Simulation summary

Crystal; Symmetry; Case; experiment; Functional; Result
YTi3(BO3)4; R32; -; -; DFT-r2SCAN; "ρ_calc 3.77 g/cm^3; E_compound − E_competing phases 43 meV/atom; E_coh 6.82 eV atom⁻¹"
sodium lanthanum gold silicide NaLaAu2Si2; #164; -; -; DFT-PBE; "ρ_calc 7.57 g/cm^3; E_compound − E_competing phases 70 meV/atom; E_coh 3.92 eV atom⁻¹; density of states at the Fermi level 0.61 per eV per atom"
potassium uranium tantalum oxide KUTaO6; #129; -; -; DFT-r2SCAN; "ρ_calc 6.82 g/cm^3; E_compound − E_competing phases 43 meV/atom; E_coh 6.52 eV atom⁻¹"
Li4Cr3O8; C2; -; -; r2SCAN+U; "ρ_calc 3.90 g/cm^3; E_compound − E_competing phases 107 meV/atom"
thorium germanide Th3Ge2; #127; -; density = 10.48 g/cm³ (tetragonal); DFT-PBE; "ρ_calc 10.51 g/cm^3; E_compound − E_competing phases -36 meV/atom; E_coh 5.96 eV atom⁻¹; density of states at the Fermi level 0.92 per eV per atom"
Bi2ScO4Cl; #123; -; -; r2SCAN+rVV10; "ρ_calc 7.53 g/cm^3; E_compound − E_competing phases 8 meV/atom; E_coh 4.96 eV atom⁻¹"
La2Y2N2S3; #12; without spin polarization; -; DFT-PBE; "ρ_calc 4.70 g/cm^3; E_coh 6.01 eV atom⁻¹"
barium nickel oxide BaNiO2; #152; -; -; r2SCAN+U; ρ_calc 5.69 g/cm^3